Task: estimate the SevenNet-l3i5 (machine-learned potential) result for ZrAl<sub>2</sub>BaO<sub>6</sub> in R32, rhombohedral (remark: without LO-TO splitting).
Answer: highest Γ-point phonon frequency 720 1/cm

Q: What does PET-OMAD-S (machine-learned potential) give for Zr<sub>2</sub>SiGe<sub>3</sub>N<sub>8</sub> in Cm, monoclinic (remark: without LO-TO splitting)?
A: The highest Γ-point phonon frequency is 882 1/cm.